First-principles data

Calculations on the Li<sub>Au</sub> defect (next to 10 Au and 2 Sn) in ζ′-Au<sub>5</sub>Sn (1 in 20) with HSE06 yield a density of electronic states g(E) within roughly 0.4 eV on either side of the Fermi level of 0.239 states/eV per atom.